DFT results

r2SCAN meta-GGA run on N3NbSr2 (space group No. 15) finished: energy separation ΔE to the next valence band = 0.62 eV
r2SCAN meta-GGA run on Sr2CaSn9 (space group P4/mmm) finished: DOS at the Fermi level = 0.22 per eV per atom
r2SCAN+rVV10 run on Ag2Br8Sr3 (space group No. 12) finished: mh* (⊥ bc plane) = 1.2 mₑ, hole eff. mass (b direction) = 6.8 mₑ, hole effective mass along the c axis = 7.3 mₑ
r2SCAN meta-GGA run on RhRuSbSc (space group No. 216) finished: number of electrons in occupied 3d states per Sc atom = 1.9, centre of gravity of the occupied Sc 3d states with respect to the Fermi energy = -2.95 eV, number of electrons in occupied 4d states per Ru atom = 7.6, centre of gravity of the occupied Ru 4d states with respect to the Fermi energy = -2.53 eV, number of electrons in occupied 4d states per Rh atom = 8.5, centre of gravity of the occupied Rh 4d states with respect to the Fermi energy = -3.20 eV
r2SCAN meta-GGA run on Fe5V2 (space group No. 139) finished: largest on-site spin moment (sphere-integrated) = 2.83 μ_B
r2SCAN meta-GGA run on Ir4NiTi5 (space group No. 123) finished: Ti–Ni nearest-neighbor distance = 2.59 angstrom, Ti–Ir nearest-neighbor distance = 2.67 angstrom
r2SCAN meta-GGA run on HfNiZr (space group No. 70) finished: ε″ (interband, 3 eV) = 12, ε″ (interband, 5 eV) = 7.1
r2SCAN meta-GGA run on CaCu2Zn (space group No. 194) finished: shear modulus of elasticity = 26.5 GPa, Young's modulus = 69.0 GPa, lateral contraction ratio ν = 0.30, density ρ = 5.17 g/cm³, bulk modulus −V(∂P/∂V) = 54.3 GPa, elastic anisotropy (universal index) = 1.3
r2SCAN meta-GGA run on Ba8PdSn2 (space group No. 12) finished: plasma frequency ωp = 1.17 eV, √⟨v_F²⟩ = 1.87 ×10⁵ m/s, interconnect figure of merit ρλ = 72.6 ×10⁻¹⁶ Ω m², plasma frequency along the direction where it is lowest = 1.07 eV, ωp,max = 1.31 eV, product of resistivity and electron mean free path along the most favourable axis = 63.1 ×10⁻¹⁶ Ω m²
r2SCAN+rVV10 run on Nb5S20V3 (space group No. 8) finished: first-neighbor distance r(S–S) = 2.05 angstrom, Nb–S nearest-neighbor distance = 2.30 angstrom, V–S nearest-neighbor distance = 2.31 angstrom
r2SCAN meta-GGA run on Cu3Ge5K2O14 (space group No. 2) finished: net magnetization = 0.00 Bohr magnetons per atom
r2SCAN meta-GGA run on Ru2Si (space group Pnma) finished: E_f = -0.40 eV per atom
HSE06 hybrid DFT run on Li2Ge3Br8 (space group C2/m) finished: computed smallest valence-to-conduction band separation at the same k-point = 3.29 eV, computed band gap with SOC = 3.24 eV
r2SCAN meta-GGA run on Tl2Ni3S4 (space group Fmmm) finished: mean Bader atomic volume of thallium = 28.9 Å³, mean Bader atomic volume of nickel = 12.2 Å³, mean Bader atomic volume of sulfur = 23.1 Å³
r2SCAN+U run on Co2Cs2O6Pa (space group No. 11) finished: net magnetization = 0.09 Bohr magnetons per atom
r2SCAN meta-GGA run on V5Fe2 (space group C2/m) finished: Bader partial charge averaged over V sites = 0.39 e, Bader partial charge averaged over Fe sites = -0.98 e